NaSr2LaMg4Be4Al8N16 (I-4), (210) surface by r²SCAN -> E_surf 1.28 J/m^2
Ag2Al2Te3Se (C2), (20-1) surface by r2SCAN+rVV10 -> E_surf 0.49 J/m^2
Ge3Sb4O12(321) slab (I-43d, #220) by r²SCAN (remark: may be polar) -> E_surf 0.88 J/m^2
LaCdSb2 (lanthanum cadmium antimonide) (P4/nmm, #129), (110) surface plane by r2SCAN+rVV10 -> E_surf 0.55 J/m^2
Fe2PdPt (P4/mmm), (212) surface by r²SCAN -> E_surf 2.03 J/m^2
Ir7As5Te2Se9 (P1), (011) surface by r2SCAN+rVV10 (remark: may be polar) -> E_surf 1.26 J/m^2
Li3Y7Ge2S8(010) slab (P1, #1) by r²SCAN -> E_surf 0.69 J/m^2
MgGeSb2 (I-42d), (112) surface by r2SCAN+rVV10 -> E_surf 0.59 J/m^2
NaCaGd2AlTiO8(001) slab (P-42_1m, #113) by r²SCAN -> E_surf 0.46 J/m^2
SrY2Ga2O7 (strontium yttrium gallium oxide) (I4/mmm, #139), (103) surface plane by r2SCAN+rVV10 -> E_surf 1.29 J/m^2
intermetallic Pd5Pb3(001) slab (Pmmn, #59) by r²SCAN -> E_surf 0.84 J/m^2
intermetallic TiIr4Zn3(321) slab (Im-3m, #229) by r²SCAN -> E_surf 2.44 J/m^2